Computed values

Calculations on an O vacancy with one H 3.0 Å away (charge 0; as H on metal; the missing O was bonded to 1 In, 1 Ga and 1 Zn; the metals nearest to the vacant site are Zn at 1.7 Å, In at 2.1 Å, Ga at 2.5 Å, Zn at 3.2 Å and Zn at 3.5 Å) in amorphous InGaZnO4 (cooled at 270 K/ps) with r2SCAN (remark: not checked against measurements; a learned potential made the glass; this form is never the stable one in HSE06) yield a standard deviation of the complete electron paramagnetic resonance line shape from hyperfine coupling to indium, gallium and hydrogen nuclei of 103.5 mT, an rms width of the whole ESR spectrum from In, Ga and H hyperfine coupling with the dominant nucleus omitted of 11.4 mT and a spin participation ratio (as a fraction of a cell of about 170 atoms) of 0.046.